First-principles data

Formula  Case  Method  Remark  Result
free-standing rock-salt (Fm-3m) AlN(100) slab with 8 cation layers  2×2 surface unit cell, area 32 Å², H2O adsorbed on both sides, 2 on each  PBEsol on r2SCAN+rVV10 geometries  not checked against measurements; it may have no barrier to the lower form; only metastable  E_rel (refs. bulk P63mc WZ and free H2O, 0 K) 155.3 meV per cation
free-standing (110) film of zinc blende GaN (F-43m) that is 10 cation layers thick  Miller indices referred to a 4.5 × 4.5 × 4.5 Å cell, 2×2 surface cell, 6 H2O adsorbed per 57 Å² cell on each surface  PBEsol on r2SCAN+rVV10 geometries  not checked against measurements  E_rel (refs. bulk P63mc WZ and free H2O, 0 K) -167.9 meV per cation; energy difference between the parent bulk and wurtzite (P63mc), parent minus wurtzite 11.9 meV per cation
free-standing rock-salt (Fm-3m) ZnO(110) slab with 10 cation layers  2×2 surface unit cell, area 51 Å², H2O adsorbed on both sides, 3 on each  LDA on r2SCAN+rVV10 geometries  not checked against measurements  E_rel (refs. bulk P63mc WZ and free H2O, 0 K) 180.3 meV per cation; energy difference between the parent bulk and wurtzite (P63mc), parent minus wurtzite 216.6 meV per cation